Within transition-state theory on HSE06-D3(BJ)//r2SCAN+rVV10, the reaction C4H11O3Si* + H* → Si(nBu)(OH)3 at a full inhibitor layer of butyltrihydroxysilane (bound by Si(nBu)(OH)3 + OH* → SiC4H11O3* + H2O; 4.2 per nm²) on a-HfO2 with an OH site density of 6.7 sites/nm² (surface cell area 1.19 nm²) (remark: r2SCAN+rVV10 missed its lab check on layers' densities and losses; one patch of a glass that a learned potential made; the reference surface relaxed to a lower form) is found to have a forward activation energy from the Arrhenius equation at 250 °C of 0.76 eV, a log10 of the first-order rate constant of the forward reaction in s⁻¹ at 250 °C of 6.0, a log10 of the back-reaction rate constant in s⁻¹ at 250 °C of 8.8, an Arrhenius desorption energy E_des of the gaseous product, T = 250 °C of 2.06 eV and a log10 of the rate coefficient for desorption of the gaseous product in s⁻¹ at 250 °C of 1.6. Within transition-state theory on rev-vdW-DF2//r2SCAN+rVV10, the reaction C8H20NSi* → CH2* + C7H18NSi* at a full inhibitor layer of butyl(dimethylamino)dimethylsilane (bound by SiMe2(nBu)(NMe2) → SiC8H20N* + ½ H2; 2.0 per nm²) on bare W(110) (1.48 nm² cell) (remark: r2SCAN+rVV10 missed its lab check on layers' densities and losses; with estimated vibrations) is found to have a forward activation energy from the Arrhenius equation at 250 °C of 0.14 eV, a log10 of the first-order rate constant of the forward reaction in s⁻¹ at 250 °C of 11.5 and a log10 of the site-normalised forward rate (s⁻¹) at 250 °C, reverse step neglected of 11.4.